Calculated properties

180° domain wall on (010) in ferroelectric orthorhombic Pca2_1 Hf₀.₅Zr₀.₅O₂ with N substituted for O at the wall, with the tetragonal pattern kept and the polar layers in register, cations ordered in planes that alternate along c, at -2% biaxial strain across the polar axis, charge -1, defect at (0.25, 0.75, 0.25) of the non-polar parent's cell, 3-fold O site, one defect per 53 Å² of wall, wall moving with oxygen staying in its cation tetrahedron by HSE06 on r2SCAN+rVV10 geometries (remark: not checked against measurements; uncorrected for its images' field, which can attract the wall) -> maximum cumulative energy rise as the domain wall passes the defect, easier direction 0.590 eV, maximum cumulative energy rise as the domain wall passes the defect, harder direction 0.624 eV
180° domain wall on (100) in ferroelectric orthorhombic Pca2_1 ZrO₂ with Al substituted for Zr at the wall, tetragonal order parameter of equal sign on both sides, polar layers in registry, charge q = -1, defect at (0, 0, 0) referred to the nonpolar parent cell, 51 Å² of wall per defect, wall moves by O shifting within its tetrahedral cation cage by HSE06 on r2SCAN+rVV10 geometries (remark: not checked against measurements; the fixed cell favours places midway through a step; depends on the cell's width; uncorrected for its images' field, which can attract the wall) -> maximum cumulative energy rise as the domain wall passes the defect, easier direction 0.306 eV, maximum cumulative energy rise as the domain wall passes the defect, harder direction 0.313 eV